Formula, Space group, Theory, Bulk modulus [GPa]
Cd2PbGeP4, I-4, r2SCAN, 64
tetragonal Co3RuNi2Ga6, "I4mm, #107", PET-OMat-S (machine-learned potential), 166